At the RPBE level, Ru (P63/mmc) (in shear on (10-11) along [-12-10], other stresses relaxed) (remark: past the first instability in r2SCAN) shows a true shear stress (at 14% shear strain) of 20.8 GPa, a true shear stress (at 17.5% shear strain) of 23.1 GPa, a true shear stress (at 18.8% shear strain) of 23.4 GPa, a true shear stress (at 21% shear strain) of 22.7 GPa and a true shear stress (at 24.5% shear strain) of -4.08 GPa.
According to RPBE, cubic AlMo3 (No. 223) (Cr3Si structure, sheared on the (001) plane in the [110] direction, all other stresses zero) has a true shear stress (at 1.4% shear strain) of 1.42 GPa, a true shear stress (at 3.5% shear strain) of 3.53 GPa, a true shear stress (at 7% shear strain) of 6.94 GPa, a true shear stress (at 10.5% shear strain) of 10.2 GPa, a true shear stress (at 14% shear strain) of 13.1 GPa and a true shear stress (at 17.5% shear strain) of 15.6 GPa.
According to DFT (PBEsol), an ordered alloy with carbon at a site fraction x = 1/16 on the germanium sublattice of Ge (No. 227) (charge-neutral Ge15C cell with F-43m symmetry, sheared on the (111) plane in the [11-2] direction, remaining stresses relaxed to zero) has a true shear stress (at 1.4% shear strain) of 0.55 GPa, a true shear stress (at 3.5% shear strain) of 1.32 GPa, a true shear stress (at 7% shear strain) of 2.45 GPa, a true shear stress (at 10.5% shear strain) of 3.33 GPa, a true shear stress (at 14% shear strain) of 3.94 GPa and a true shear stress (at 17.5% shear strain) of 4.20 GPa.
According to RPBE, cubic GaSb (No. 216) (under (111)[11-2] shear, all other stress components relaxed) has a true shear stress (at 21% shear strain) of 3.23 GPa, a true shear stress (at 24.5% shear strain) of 3.36 GPa, a true shear stress (at 28% shear strain) of 3.39 GPa, a true shear stress (at 31.5% shear strain) of 3.36 GPa and a true shear stress (at 35% shear strain) of 3.29 GPa.